Crystal, Functional, Work of separation [J m-2], Wad (capped at 2γ_metal) [J m-2], Equilibrium contact angle [degrees], Interfacial separation [angstrom]
Ni(001) on O-ended PtCoO2(01−11) (delafossite structure), r2SCAN+rVV10, 2.89, 2.89, 90, 1.33